Relaxed structures from a DFT study of Al on Si's site at the Si core of the Frank partial of vacancy type in SiC (P63mc)

They can include metastable forms and reference structures, such as a clean host or a free molecule. Learned potentials proposed many of the starting structures, and made any amorphous part.

The defect in the dipole's cell (AlC360Si359, net moment 1 μB), relaxed in r2SCAN:
720
Lattice="15.9459 -19.0004 0.0069 16.0182 19.0004 0.1043 0 0 12.3107" pbc="T T T"
C 15.934 -9.074 0.031
Si 19.471 -8.436 0.048
C 14.196 -6.488 0.049
C 21.25 -8.999 0.051
C 19.479 -6.548 0.069
Si 15.982 -5.93 0.066
Si 21.234 -5.869 0.072
C 16.032 -4.059 0.101
C 21.25 -4.002 0.089
C 10.71 -3.707 0.066
Si 17.796 -3.438 0.105
Si 12.55 -3.336 0.101
C 17.876 -1.563 0.142
Si 21.349 -0.923 0.129
C 8.988 2.862 0.119
C 19.481 3.427 0.14
Si 21.234 4.008 0.12
Si 16.03 4.058 0.147
C 10.687 5.602 0.115
Si 7.115 5.744 0.066
C 16.009 5.931 0.12
C 21.269 5.862 0.099
Si 12.456 6.373 0.117
Si 17.768 6.574 0.111
C 7.125 7.651 0.064
C 12.467 8.251 0.096
C 17.766 8.466 0.09
Si 10.658 8.678 0.086
Si 15.989 9.079 0.09
C 10.661 10.56 0.066
C 12.694 -1.511 0.182
Si 10.982 -0.871 0.233
Si 16.135 -0.935 0.154
C 16.127 0.931 0.185
C 21.216 0.909 0.228
Si 14.39 1.55 0.203
Si 19.498 1.558 0.182
C 14.293 3.409 0.159
Si 10.733 3.743 0.152
C 11.045 0.917 0.291
Si 9.224 1.023 0.397
Si 6.354 0.232 1.223
C 4.491 -0.356 1.347
C 25.235 0.422 1.31
C 7.998 -3.315 1.406
C 2.626 -2.901 1.447
Si 4.455 -2.304 1.419
Si 0.786 0.323 1.43
C 16.779 -16.754 1.473
C 18.614 -14.201 1.521
C 13.226 -14.04 1.505
Si 15.025 -13.49 1.516
Si 20.403 -13.52 1.548
C 15.038 -11.571 1.544
C 9.725 -11.1 1.521
Si 13.282 -10.824 1.538
C 7.943 -8.384 1.503
Si 11.512 -8.146 1.54
C 6.164 -5.671 1.477
Si 7.97 -5.222 1.463
Si 24.232 -1.113 1.527
C 30.89 -0.307 1.545
Si 27.163 0.526 1.491
C 6.347 2.285 1.479
Si 2.66 2.877 1.471
C 20.399 -11.59 1.574
Si 18.605 -10.997 1.562
C 18.597 -9.097 1.581
C 13.264 -8.931 1.556
C 23.922 -8.751 1.601
Si 16.828 -8.457 1.577
Si 22.116 -8.309 1.595
C 16.844 -6.567 1.602
C 22.115 -6.44 1.608
C 11.519 -6.264 1.557
Si 18.61 -5.937 1.611
Si 13.339 -5.832 1.591
Si 23.863 -5.715 1.602
C 18.649 -4.063 1.638
C 13.399 -3.982 1.635
C 23.84 -3.895 1.599
Si 15.184 -3.418 1.645
Si 20.4 -3.405 1.637
Si 9.817 -3.01 1.608
Si 25.494 -2.986 1.594
C 29.108 -2.936 1.573
C 27.348 2.516 1.577
Si 29.176 3.022 1.585
Si 8.037 3.305 1.632
Si 23.871 3.782 1.594
C 8.027 5.216 1.618
C 23.922 5.639 1.594
Si 25.744 5.999 1.607
Si 9.775 6.094 1.645
Si 20.413 6.514 1.641
C 9.795 7.978 1.628
Si 7.98 8.371 1.605
C 15.122 8.422 1.633
C 20.415 8.395 1.622
Si 23.991 8.726 1.611
Si 13.327 8.94 1.631
Si 18.653 9.08 1.625
C 13.318 10.839 1.609
C 18.64 10.978 1.607
Si 11.509 11.295 1.602
Si 22.201 11.419 1.603
Si 16.856 11.634 1.605
C 11.495 13.209 1.59
C 16.84 13.556 1.585
Si 13.215 14.086 1.584
Si 18.637 14.175 1.578
Si 14.969 16.754 1.56
C 15.28 -1.553 1.692
C 20.498 -1.541 1.675
Si 13.552 -0.916 1.719
Si 18.736 -0.937 1.685
C 18.702 0.931 1.736
Si 16.959 1.563 1.724
Si 22.039 1.555 1.739
C 11.68 3.32 1.703
C 16.895 3.44 1.689
C 22.07 3.377 1.662
Si 13.409 3.989 1.693
Si 18.638 4.061 1.681
C 13.371 5.84 1.661
C 18.639 5.935 1.654
Si 15.124 6.537 1.655
C 9.951 -1.18 1.801
C 13.571 0.926 1.752
Si 11.83 1.505 1.805
C 8.765 -0.069 2.044
C 7.282 -0.559 2.61
Si 7.18 -2.508 2.9
Si 3.564 0.306 2.919
C 14.036 -16.693 3.012
Si 15.869 -16.099 3.018
C 15.909 -14.173 3.05
Si 12.375 -13.301 3.049
Si 8.845 -7.847 3.042
C 8.832 -5.947 3.02
Si 5.312 -4.945 3.009
C 5.345 -3.001 2.969
C 1.716 -0.324 2.958
Al 24.627 1.207 2.978
C 3.584 2.237 3.001
Si 5.402 2.907 3.027
Si 17.709 -13.557 3.063
C 17.714 -11.637 3.094
C 12.378 -11.386 3.072
Si 15.939 -10.97 3.088
Si 21.262 -10.887 3.121
Si 10.633 -10.569 3.062
C 15.934 -9.074 3.108
C 21.25 -8.999 3.129
C 10.598 -8.676 3.072
Si 14.177 -8.366 3.101
Si 19.472 -8.435 3.125
Si 24.797 -8.045 3.141
C 14.196 -6.488 3.127
C 19.482 -6.546 3.147
C 24.799 -6.174 3.139
Si 15.982 -5.93 3.144
Si 10.661 -5.57 3.095
Si 26.521 -5.274 3.136
C 10.71 -3.707 3.144
Si 23.001 -3.313 3.14
C 26.494 -3.346 3.13
Si 28.157 -2.336 3.108
C 23.183 -1.402 3.122
C 28.056 -0.276 3.058
Si 29.957 0.353 3.082
C 24.655 3.117 3.129
Si 26.521 3.319 3.13
C 5.38 4.87 3.08
C 26.592 5.244 3.144
Si 7.115 5.744 3.144
Si 23.075 6.332 3.146
C 7.125 7.651 3.142
C 23.075 8.208 3.149
C 10.662 10.56 3.144
C 21.302 10.85 3.144
C 15.973 10.982 3.148
Si 14.173 11.551 3.144
Si 19.537 11.589 3.142
C 14.146 13.493 3.126
C 19.527 13.509 3.121
Si 15.927 14.188 3.121
C 15.902 16.117 3.101
Si 17.726 16.751 3.088
Si 21.237 -5.865 3.15
C 16.033 -4.059 3.178
C 21.259 -3.995 3.168
Si 17.797 -3.437 3.182
Si 12.55 -3.336 3.178
C 17.878 -1.563 3.219
Si 16.136 -0.936 3.232
Si 21.386 -0.917 3.212
C 8.988 2.862 3.196
C 14.295 3.409 3.236
C 19.495 3.427 3.224
Si 10.733 3.744 3.23
Si 21.248 3.999 3.223
Si 16.032 4.058 3.225
C 10.687 5.602 3.192
C 16.01 5.93 3.198
C 21.275 5.856 3.182
Si 12.456 6.373 3.195
Si 17.769 6.574 3.19
C 12.467 8.251 3.174
C 17.767 8.465 3.168
Si 10.658 8.678 3.164
Si 21.32 8.96 3.157
Si 15.99 9.079 3.168
C 12.693 -1.511 3.26
Si 10.982 -0.871 3.31
C 16.13 0.93 3.263
C 21.347 0.926 3.331
Si 14.392 1.55 3.28
Si 19.561 1.562 3.275
C 11.044 0.917 3.369
Si 9.224 1.023 3.474
Si 6.353 0.232 4.301
C 4.491 -0.356 4.424
Si 7.969 -5.221 4.54
C 7.998 -3.315 4.484
C 2.626 -2.9 4.524
Si 4.455 -2.304 4.497
Si 0.787 0.324 4.507
Si 2.661 2.877 4.549
C 16.78 -16.753 4.55
C 18.615 -14.201 4.598
C 13.23 -14.037 4.583
Si 15.028 -13.488 4.593
Si 20.403 -13.52 4.626
C 15.039 -11.569 4.621
C 9.728 -11.095 4.599
Si 18.605 -10.997 4.639
Si 13.283 -10.823 4.615
C 13.264 -8.93 4.632
C 7.943 -8.383 4.58
Si 11.512 -8.146 4.617
C 11.519 -6.264 4.634
C 6.164 -5.671 4.555
C 30.893 -0.307 4.624
C 25.365 0.378 4.583
Si 27.227 0.505 4.615
C 6.347 2.285 4.557
Si 14.971 16.755 4.638
C 20.399 -11.59 4.652
C 18.597 -9.097 4.658
C 23.923 -8.751 4.679
Si 16.829 -8.457 4.654
Si 22.116 -8.309 4.673
C 16.845 -6.567 4.679
C 22.116 -6.441 4.686
Si 18.611 -5.936 4.689
Si 13.339 -5.832 4.668
Si 23.864 -5.718 4.679
C 18.651 -4.061 4.715
C 13.399 -3.983 4.713
C 23.843 -3.899 4.678
Si 15.184 -3.418 4.723
Si 20.403 -3.401 4.713
Si 9.817 -3.011 4.686
Si 25.501 -2.997 4.673
C 29.11 -2.936 4.651
C 20.505 -1.536 4.745
Si 24.263 -1.117 4.654
C 27.367 2.517 4.656
Si 29.184 3.026 4.661
Si 8.037 3.305 4.709
Si 23.874 3.811 4.672
C 8.027 5.216 4.695
C 23.926 5.659 4.683
C 13.371 5.84 4.738
C 18.64 5.934 4.731
Si 25.748 6.006 4.687
Si 9.775 6.095 4.723
Si 15.124 6.537 4.733
Si 20.414 6.513 4.72
C 9.795 7.978 4.705
Si 7.98 8.371 4.683
C 15.122 8.422 4.711
C 20.416 8.395 4.699
Si 23.992 8.727 4.69
Si 13.327 8.94 4.708
Si 18.653 9.08 4.702
C 13.318 10.839 4.687
C 18.64 10.978 4.684
Si 11.509 11.295 4.681
Si 22.201 11.419 4.681
Si 16.856 11.634 4.682
C 11.495 13.21 4.669
C 16.84 13.556 4.663
Si 13.216 14.086 4.662
Si 18.637 14.175 4.656
C 15.28 -1.554 4.768
Si 13.552 -0.916 4.796
Si 18.743 -0.938 4.758
C 13.571 0.926 4.828
C 18.722 0.929 4.804
Si 16.971 1.563 4.794
C 11.68 3.32 4.78
C 16.899 3.439 4.766
C 22.089 3.368 4.767
Si 13.41 3.989 4.77
Si 18.642 4.059 4.763
C 9.951 -1.18 4.878
Si 11.83 1.505 4.882
Si 22.206 1.526 4.944
C 8.765 -0.069 5.122
C 7.282 -0.558 5.687
C 5.345 -3.001 6.046
Si 7.18 -2.508 5.978
C 1.717 -0.324 6.036
Si 3.564 0.306 5.997
Si 24.524 1.265 5.953
C 14.042 -16.692 6.091
Si 15.872 -16.097 6.096
C 15.911 -14.172 6.127
Si 17.71 -13.556 6.141
Si 12.38 -13.296 6.126
Si 10.635 -10.566 6.141
C 10.599 -8.675 6.15
Si 8.846 -7.846 6.119
C 8.832 -5.947 6.097
Si 5.312 -4.945 6.086
C 3.584 2.237 6.079
Si 5.402 2.907 6.105
C 17.715 -11.637 6.171
C 12.381 -11.382 6.15
Si 15.94 -10.969 6.165
Si 21.262 -10.887 6.199
C 15.934 -9.073 6.186
C 21.25 -8.999 6.207
Si 14.177 -8.366 6.179
Si 19.472 -8.436 6.203
Si 24.797 -8.044 6.219
C 14.196 -6.488 6.204
C 19.481 -6.547 6.225
C 24.799 -6.173 6.217
Si 15.982 -5.93 6.221
Si 21.235 -5.867 6.227
Si 10.661 -5.57 6.173
Si 26.523 -5.271 6.216
C 21.255 -3.999 6.245
C 10.71 -3.707 6.221
Si 22.995 -3.32 6.217
C 26.498 -3.341 6.212
Si 28.167 -2.335 6.19
C 23.164 -1.425 6.199
C 28.1 -0.275 6.155
Si 29.973 0.353 6.171
C 24.698 3.094 6.19
Si 26.546 3.326 6.201
C 5.38 4.87 6.157
C 26.599 5.25 6.22
Si 7.115 5.744 6.221
Si 23.071 6.339 6.225
C 7.125 7.651 6.22
C 23.073 8.212 6.229
C 17.767 8.465 6.245
Si 10.658 8.679 6.242
Si 21.319 8.962 6.235
Si 15.989 9.079 6.245
C 10.662 10.56 6.222
C 21.302 10.851 6.222
C 15.973 10.982 6.225
Si 14.173 11.551 6.222
Si 19.536 11.59 6.22
C 14.146 13.493 6.204
C 19.527 13.509 6.199
Si 15.927 14.188 6.199
C 15.903 16.117 6.179
Si 17.726 16.751 6.166
C 16.033 -4.059 6.255
Si 17.797 -3.437 6.259
Si 12.55 -3.336 6.256
C 17.88 -1.563 6.292
C 12.693 -1.511 6.336
Si 16.138 -0.936 6.306
Si 21.371 -0.913 6.296
C 16.135 0.93 6.333
C 8.988 2.862 6.274
C 14.295 3.409 6.313
C 19.492 3.424 6.305
Si 10.733 3.744 6.307
Si 21.247 3.997 6.299
Si 16.032 4.057 6.302
C 10.687 5.602 6.27
C 16.009 5.93 6.274
C 21.273 5.857 6.262
Si 12.456 6.373 6.272
Si 17.768 6.574 6.267
C 12.467 8.251 6.251
Si 10.981 -0.871 6.388
C 11.044 0.917 6.445
C 21.292 0.919 6.431
Si 14.394 1.55 6.354
Si 19.553 1.554 6.361
Si 9.223 1.023 6.551
Si 6.353 0.232 7.379
C 4.491 -0.356 7.502
C 16.781 -16.753 7.629
C 6.164 -5.671 7.633
Si 7.97 -5.221 7.618
C 7.998 -3.315 7.562
C 2.627 -2.9 7.603
Si 4.456 -2.304 7.575
Si 0.791 0.324 7.588
C 25.264 0.463 7.553
C 6.347 2.285 7.635
Si 2.662 2.878 7.627
C 18.615 -14.2 7.676
C 13.231 -14.036 7.66
Si 15.029 -13.488 7.671
Si 20.404 -13.519 7.703
C 15.04 -11.569 7.699
C 20.399 -11.59 7.729
C 9.728 -11.095 7.676
Si 18.605 -10.997 7.717
Si 13.284 -10.821 7.693
C 18.596 -9.097 7.736
C 13.264 -8.929 7.711
Si 16.828 -8.457 7.732
C 7.944 -8.382 7.659
Si 11.513 -8.145 7.695
C 11.519 -6.263 7.712
Si 13.339 -5.832 7.746
C 29.113 -2.937 7.732
Si 24.233 -1.101 7.711
C 30.902 -0.307 7.707
Si 27.194 0.529 7.66
C 27.366 2.522 7.731
Si 29.187 3.027 7.739
Si 23.877 3.803 7.743
C 11.496 13.211 7.748
C 16.84 13.556 7.741
Si 13.217 14.086 7.741
Si 18.637 14.175 7.734
Si 14.974 16.754 7.718
C 23.923 -8.751 7.757
Si 22.117 -8.308 7.75
C 16.844 -6.567 7.757
C 22.117 -6.439 7.763
Si 18.61 -5.937 7.766
Si 23.866 -5.714 7.757
C 18.647 -4.064 7.792
C 13.399 -3.982 7.79
C 23.846 -3.894 7.756
Si 15.184 -3.418 7.799
Si 20.398 -3.405 7.791
Si 9.818 -3.01 7.763
Si 25.499 -2.978 7.752
C 15.28 -1.553 7.843
C 20.494 -1.543 7.825
Si 18.735 -0.937 7.836
Si 8.037 3.305 7.787
C 16.894 3.439 7.844
C 22.09 3.363 7.84
Si 13.409 3.989 7.847
Si 18.638 4.059 7.838
C 8.027 5.216 7.773
C 23.93 5.651 7.751
C 13.37 5.84 7.815
C 18.638 5.934 7.809
Si 25.751 6.006 7.762
Si 9.775 6.094 7.801
Si 15.123 6.537 7.809
Si 20.411 6.514 7.796
C 9.795 7.978 7.783
Si 7.98 8.371 7.761
C 15.122 8.422 7.788
C 20.414 8.396 7.777
Si 23.992 8.729 7.767
Si 13.327 8.94 7.786
Si 18.653 9.081 7.78
C 13.318 10.839 7.764
C 18.64 10.979 7.762
Si 11.509 11.296 7.759
Si 22.201 11.42 7.758
Si 16.856 11.635 7.76
Si 13.552 -0.916 7.872
C 13.57 0.926 7.902
C 18.698 0.929 7.884
Si 16.96 1.563 7.873
C 11.679 3.32 7.857
C 9.951 -1.18 7.956
Si 11.83 1.505 7.958
Si 22.171 1.517 8.02
C 8.766 -0.069 8.2
C 7.282 -0.558 8.765
Si 24.478 1.28 9.021
C 5.345 -3.001 9.124
Si 7.18 -2.508 9.056
C 1.719 -0.324 9.116
Si 3.565 0.306 9.076
C 14.039 -16.692 9.169
Si 15.871 -16.098 9.174
C 15.91 -14.172 9.205
Si 17.71 -13.556 9.219
Si 12.379 -13.296 9.204
C 17.715 -11.637 9.249
C 12.381 -11.382 9.228
Si 15.94 -10.97 9.243
Si 10.635 -10.567 9.218
C 10.599 -8.675 9.228
Si 8.846 -7.846 9.197
C 8.832 -5.946 9.175
Si 5.312 -4.945 9.164
C 28.061 -0.271 9.216
Si 29.961 0.355 9.241
C 3.584 2.237 9.157
Si 5.402 2.907 9.183
C 5.381 4.87 9.235
Si 17.727 16.751 9.244
Si 21.262 -10.887 9.277
C 15.934 -9.074 9.264
C 21.25 -8.998 9.284
Si 14.177 -8.366 9.257
Si 19.472 -8.436 9.281
Si 24.797 -8.044 9.297
C 14.195 -6.488 9.282
C 19.48 -6.548 9.302
C 24.799 -6.173 9.295
Si 15.981 -5.93 9.299
Si 21.235 -5.868 9.305
Si 10.661 -5.57 9.251
Si 26.52 -5.27 9.293
C 16.031 -4.059 9.333
C 21.253 -4.001 9.323
C 10.71 -3.706 9.299
Si 17.794 -3.439 9.336
Si 12.55 -3.336 9.334
Si 22.992 -3.318 9.293
C 26.493 -3.34 9.289
Si 28.158 -2.335 9.265
C 23.153 -1.422 9.272
C 24.694 3.099 9.264
Si 26.541 3.326 9.278
C 26.598 5.25 9.297
C 10.687 5.602 9.348
Si 7.115 5.744 9.299
C 21.272 5.857 9.336
Si 23.072 6.334 9.299
Si 12.456 6.373 9.35
Si 17.766 6.575 9.343
C 7.125 7.651 9.297
C 23.074 8.209 9.304
C 12.467 8.251 9.329
C 17.766 8.466 9.322
Si 10.658 8.678 9.32
Si 21.319 8.961 9.311
Si 15.989 9.079 9.323
C 10.661 10.559 9.299
C 21.302 10.851 9.299
C 15.972 10.982 9.303
Si 14.173 11.551 9.3
Si 19.537 11.59 9.297
C 14.147 13.492 9.283
C 19.527 13.509 9.277
Si 15.928 14.188 9.277
C 15.903 16.116 9.258
C 17.872 -1.565 9.37
C 12.694 -1.51 9.414
Si 16.133 -0.935 9.384
Si 21.357 -0.915 9.372
C 16.121 0.93 9.41
Si 14.387 1.55 9.431
Si 19.532 1.554 9.434
C 8.988 2.862 9.352
C 14.291 3.409 9.39
C 19.488 3.425 9.379
Si 10.733 3.743 9.385
Si 21.244 3.996 9.369
Si 16.028 4.058 9.378
C 16.007 5.931 9.352
Si 10.983 -0.871 9.465
C 11.046 0.918 9.523
C 21.263 0.915 9.507
Si 9.225 1.023 9.629
Si 6.354 0.232 10.457
C 7.999 -3.315 10.639
C 4.492 -0.356 10.58
C 25.247 0.466 10.599
C 16.779 -16.753 10.707
C 13.228 -14.038 10.738
Si 15.027 -13.489 10.749
C 7.943 -8.383 10.736
C 6.164 -5.671 10.71
Si 7.97 -5.221 10.696
C 2.627 -2.901 10.681
Si 4.456 -2.304 10.653
Si 0.787 0.324 10.664
Si 27.177 0.53 10.729
C 6.348 2.285 10.713
Si 2.661 2.877 10.705
C 18.614 -14.201 10.754
Si 20.403 -13.52 10.781
C 15.039 -11.57 10.777
C 20.399 -11.59 10.807
C 9.728 -11.097 10.754
Si 18.605 -10.998 10.795
Si 13.283 -10.822 10.771
C 18.596 -9.097 10.813
C 13.264 -8.93 10.789
C 23.923 -8.751 10.834
Si 16.828 -8.458 10.81
Si 22.117 -8.308 10.828
Si 11.512 -8.146 10.773
C 16.843 -6.568 10.835
C 22.116 -6.44 10.841
C 11.519 -6.264 10.79
Si 18.608 -5.939 10.844
Si 13.339 -5.832 10.824
Si 23.865 -5.714 10.834
C 23.843 -3.894 10.832
Si 9.818 -3.01 10.841
Si 25.495 -2.976 10.829
C 29.109 -2.935 10.807
Si 24.225 -1.101 10.78
C 30.891 -0.307 10.781
C 27.36 2.521 10.807
Si 29.182 3.025 10.816
Si 23.873 3.804 10.82
C 23.928 5.65 10.828
Si 25.75 6.005 10.84
Si 7.98 8.371 10.839
Si 23.992 8.726 10.844
C 13.318 10.839 10.842
C 18.64 10.979 10.84
Si 11.509 11.296 10.836
Si 22.201 11.419 10.836
Si 16.856 11.635 10.838
C 11.495 13.211 10.825
C 16.84 13.556 10.819
Si 13.216 14.086 10.818
Si 18.637 14.175 10.811
Si 14.97 16.754 10.794
C 18.645 -4.065 10.87
C 13.399 -3.982 10.868
Si 15.184 -3.418 10.878
Si 20.394 -3.408 10.867
C 15.28 -1.553 10.924
C 20.483 -1.548 10.9
Si 18.726 -0.939 10.912
Si 16.945 1.564 10.947
Si 8.037 3.305 10.865
C 11.679 3.32 10.936
C 16.889 3.44 10.92
C 22.084 3.365 10.91
Si 13.409 3.989 10.926
Si 18.632 4.062 10.91
C 8.027 5.216 10.851
C 13.37 5.84 10.893
C 18.636 5.936 10.885
Si 9.775 6.094 10.878
Si 15.123 6.537 10.888
Si 20.41 6.517 10.87
C 9.795 7.978 10.861
C 15.122 8.422 10.866
C 20.414 8.397 10.853
Si 13.327 8.94 10.864
Si 18.652 9.081 10.857
C 9.952 -1.179 11.034
Si 13.552 -0.915 10.952
C 13.57 0.926 10.984
C 18.674 0.927 10.954
Si 11.83 1.505 11.037
Si 22.158 1.517 11.072
C 8.766 -0.069 11.277
C 7.283 -0.558 11.843
Si 7.18 -2.508 12.133
Si 24.466 1.27 12.093
C 14.033 -16.693 12.247
Si 5.312 -4.945 12.242
C 5.345 -3.001 12.202
C 1.716 -0.325 12.192
Si 3.564 0.306 12.153
C 3.584 2.237 12.234
Si 15.867 -16.099 12.252
C 15.909 -14.173 12.283
Si 17.709 -13.557 12.297
Si 12.375 -13.299 12.282
C 17.714 -11.638 12.327
C 12.379 -11.384 12.305
Si 15.939 -10.97 12.321
Si 10.633 -10.569 12.296
C 10.598 -8.677 12.306
Si 14.177 -8.366 12.335
Si 8.846 -7.847 12.275
C 8.832 -5.947 12.253
Si 10.661 -5.57 12.328
Si 28.155 -2.335 12.341
C 23.142 -1.426 12.343
C 28.054 -0.272 12.288
Si 29.955 0.355 12.317
Si 5.402 2.907 12.26
C 24.687 3.091 12.338
C 5.38 4.87 12.313
C 15.902 16.117 12.334
Si 17.726 16.751 12.321
Si 21.262 -10.887 12.354
Si 24.796 -8.044 12.374
C 24.798 -6.173 12.373
Si 26.52 -5.271 12.369
Si 22.987 -3.32 12.368
C 26.492 -3.342 12.364
Si 26.532 3.322 12.354
C 26.594 5.246 12.375
Si 23.072 6.332 12.378
C 23.074 8.207 12.382
Si 21.319 8.96 12.389
C 21.302 10.85 12.377
C 15.973 10.982 12.381
Si 14.173 11.551 12.377
Si 19.537 11.589 12.375
C 14.146 13.492 12.359
C 19.527 13.509 12.354
Si 15.927 14.188 12.354
